crystal	space group	case	functional	remark	top zone-centre optical mode [cm⁻¹]
AuPd3W2	Pmm2	+1.6% axial strain in the [001] direction	EAM (force field)	without LO-TO splitting	176